[r2SCAN] ordered AlP₀.₅As₀.₅ (112̄0) surface [R3m, no. 160], 11.8 Å film: calculated direct gap E_g,dir = 1.794 eV